Calculated properties

With r²SCAN ΔSCF on r²SCAN+rVV10 geometries, we obtain for a surface Hf atom (bonded to 5 O and F, and to Cl of the adsorbate; 3.3 Å below the adsorbate-free surface's top heavy atom) beside intact adsorbed AlMe2Cl on HfO2 (amorphous, 6.7 surface F per nm²) (surface coverage 0.84 nm⁻²) (remark: its lab check passed, but had no case like this; one small patch, and a learned potential made the glass; the surface is metastable, as it has a lower form; less sure for a transition metal in a compound) an EB(Hf 4f7/2) − EB(substrate Hf 4f7/2) of 0.82 eV, an initial-state component of the Hf 4f7/2 binding energy shift with respect to the substrate line of 0.78 eV and a screening component of the substrate-referenced hafnium 4f7/2 binding-energy shift of 0.04 eV.